DFT results

formula	case	method	remark	electric quadrupole interaction constant C_Q(⁶⁷Zn) [MHz]	EFG asymmetry parameter η
glassy InGaZnO₄	Zn atom (with a share of the trapped electrons; neighbours O at 1.94, 2.03 and 2.13 Å; nearest metal Zn at 2.48 Å; 6.02 Å from the defect) at interstitial H (charge -1; as a hydroxyl; nearest metals Zn at 2.3 Å, In at 2.4 Å, Zn at 2.4 Å, Zn at 2.5 Å and Zn at 2.8 Å)	HSE06 on r2SCAN geometries	such values missed their lab check; a learned potential made the glass; it may ionize in a larger cell; metals trap two of the electrons, and in HSE06 such forms are almost never as stable as charge +1; includes a lasting rearrangement of the glass	-22.6	0.65